Calculated properties

[hybrid DFT (HSE06)] H_i near the a-HfO2/a-SiO2 interface, amorphous HfO2 layer, 0.8 Å away from interface 1, bonded to 1 oxygen when the charge is +1 and to 2 hafnium when it is -1 (remark: one site in one model; the H stays a proton, with its electrons on the stack's own atoms; this method missed its lab check): effective correlation energy U for defect charge q = 0 = -2.44 eV
[HISS] Ga-vacancy defect near the interface of a pseudomorphically strained Al0.5Ga0.5N epilayer on GaN(0001), Ga-polar (0001) GaN/Al0.5Ga0.5N interface 1, 1.6 Å into the Al0.5Ga0.5N, site with 4 N bonds (remark: one site in one model; the defect moves or rebonds away from this site; a broken-symmetry spin state; the same calculation in HSE06 missed its lab check): effective correlation energy U for defect charge q = +2 = -0.93 eV, effective correlation energy U for defect charge q = +1 = 1.01 eV